DFT results

MnHfO2Br2 in Pmm2, +2.4% uniaxial strain along [010] by rev-vdW-DF2 => lattice constant a 3.555 Å, lattice constant b 4.061 Å, lattice constant c 8.515 Å, density 5.745 g/cm³, mean distance to the nearest neighbour 2.269 Å, shortest distance from Mn to its first shell of neighbours 2.201 Å
ScInN2 in P4/mmm by DFT (LDA) => elastic constant C33 321.0 GPa, elastic constant C44 133.3 GPa
trigonal ScIn$_3$O$_6$ in P$\bar{3}$m1, No. 164 by AM05 => electron effective mass 0.23 m_e
PtS, 2D sheet by DFT-r2SCAN => work function 5.50 eV
hexagonal Ga$_2$CO in P$\bar{6}$m2, No. 187 by MACE-MPA-0 (machine-learned potential) => bulk modulus 163 GPa
orthorhombic SnSi$_2$O$_6$ in C222, No. 21, at 12 GPa by DFT-HSE06 => calculated smallest direct gap 4.656 eV
trigonal Ca$_2$AsCl in P3m1, No. 156, +1.5% biaxial strain in the (0001) plane by DFT-PBEsol => energy relative to the unstrained cell 2.486 meV/atom, mean in-plane stress, positive in tension 0.968 GPa
trigonal ordered HgS$_{0.5}$Te$_{0.5}$ in P3m1, No. 156 by PBE0 (remark: doubtful: the run may have ended in a false, metastable or unconverged electronic or spin state) => calculated smallest direct gap 0.501 eV
PrAuSn in P63/mmc by DFT-PBE => lattice constant a 4.755 Å, lattice constant c 7.984 Å, density 9.698 g/cm³, mean distance to the nearest neighbour 2.962 Å [experiment: a = 4.71, c = 7.64 Å (CaIn2 type, X-ray powder diffraction)]
tetragonal SiGe$_5$ in I$\bar{4}$m2, No. 119, at 3 GPa by GW (G₀W₀@PBE) => calculated smallest direct gap 0.861 eV
rhombohedral ZnSiN$_2$ in R3m, No. 160, +1.5% biaxial strain in the (0001) plane, other dimensions held by DFT-PBE => mean distance to the nearest neighbour 1.803 Å, shortest distance from Si to its first shell of neighbours 1.665 Å, longest distance from Si to its first shell of neighbours 1.665 Å
SnSc$_2$Se$_4$, 2D sheet by DFT-PBEsol (remark: doubtful) => electron affinity 5.15 eV
CsRbCo2F8 in P4/nmm by PBE+U => magnetic moment 0.00 μB/atom
trigonal Zn$_3$S$_2$Te in P3m1, No. 156 by PET-OMAD-S (machine-learned potential) => volume 22.0 Å³/atom
FeYAsS in P4/nmm, no spin by WC (remark: doubtful: it includes the strain energy of another functional's geometry) => energy relative to the ferromagnetic start -197.9 meV per Fe atom
tetragonal ordered Sn$_{0.5}$Ge$_{0.5}$S$_2$ in I$\bar{4}$, No. 82, +1.6% uniaxial strain along [100] by DFT-PBE => electron effective mass 0.38 m_e
tetragonal TiMoCu$_2$ in P4mm, No. 99 by SevenNet-0 (machine-learned potential) (remark: doubtful: it relaxed to a cell whose proportions differ from the given one's by over 8%) => volume 13.9 Å³/atom
tetragonal WPd in P4/mmm, No. 123 by LDA (VWN) => density of states within about 0.4 eV of the Fermi level 0.825 states/eV per atom
orthorhombic RuCo$_3$Ni$_2$ in Pmmm, No. 47 by WC => magnetic moment 0.95 μB/atom
monoclinic Au$_2$Ni$_3$Sn$_2$ in C2/m, No. 12, +1.5% uniaxial strain along [001] by PET-OMat-S (machine-learned potential) => volume 17.4 Å³/atom
tetragonal Cd$_7$S$_5$Se$_2$ in I$\bar{4}$m2, No. 119 by PET-OMAD-S (machine-learned potential) (remark: without LO-TO splitting) => highest zone-center phonon 280 cm-1
NaSc2AgO4 in C2/m by DFT-PBE => mean distance from the Ag site to its 2 nearest neighbours 2.315 Å
MnTe, 2D sheet by DFT-PBE (remark: not the ground state) => work function 4.21 eV
orthorhombic ordered Sc$_{0.6}$In$_{0.4}$N in Immm, No. 71, at 5 GPa by DFT (LDA) => longest distance from N to its first shell of neighbours 2.283 Å, change in volume -2.220 %